HSE06 on r²SCAN geometries gives a Ga atom (neighbours O at 1.85, 1.85 and 1.85 Å; nearest metal Ga at 2.78 Å; 1.99 Å from the defect) with the most spin in its sphere at an O vacancy (charge +1; the missing O was bonded to 3 Ga; nearest metals Ga at 1.9 Å, Ga at 2.0 Å, Ga at 2.4 Å, Ga at 2.9 Å and In at 3.7 Å) in amorphous In-Ga oxide (In:Ga = 1:5) (remark: not checked against measurements; a learned potential made the glass; this method's Ga and In couplings were 30 to 70% too small in two measured radicals; the isotropic part lacks core polarization; this form is never the stable one in HSE06) a Fermi contact term of the ⁶⁹Ga nucleus of 1262 MHz, a ⁶⁹Ga principal hyperfine coupling (smallest in magnitude) of 1204 MHz, an intermediate-magnitude principal component of the gallium-69 hyperfine interaction of 1207 MHz and a largest-magnitude ⁶⁹Ga A-tensor principal component of 1374 MHz. HSE06 on r²SCAN geometries gives a Ga atom (neighbours O at 1.85, 1.91 and 1.92 Å; nearest metal Zn at 2.86 Å; 1.73 Å from the defect) with the most spin in its sphere at an O vacancy with two H 2.3 and 2.4 Å away (charge +1; as H2; the missing O was bonded to 3 Ga; the metals nearest to the vacant site are Ga at 1.7 Å, Ga at 2.6 Å, Ga at 2.8 Å, Ga at 2.9 Å and Ga at 3.4 Å) in amorphous Ga-Zn oxide (Ga:Zn = 5:1) (remark: not checked against measurements; a learned potential made the glass; this method's Ga and In couplings were 30 to 70% too small in two measured radicals; the isotropic part lacks core polarization; this form is never the stable one in HSE06) a Fermi contact term of the ⁶⁹Ga nucleus of 4131 MHz, a ⁶⁹Ga principal hyperfine coupling (smallest in magnitude) of 4045 MHz, an intermediate-magnitude principal component of the gallium-69 hyperfine interaction of 4046 MHz and a largest-magnitude ⁶⁹Ga A-tensor principal component of 4302 MHz.